DFT results

4H-SiC [P63mc], Cl on C's site next to interstitial H, 4H polytype, charge -1, spin 1/2, on the hexagonal site of C, about C1 symmetry, nucleus: C with 4 Si at 1.87 to 1.89 Å, 4.39 Å from the atom with the most spin by r2SCAN on HSE06 geometries (remark: in a test radical the isotropic part was over 25% off the all-electron value) → ¹³C isotropic hyperfine parameter a_iso 23.8 MHz, b(¹³C) (where A∥ = a + 2b) 1.37 MHz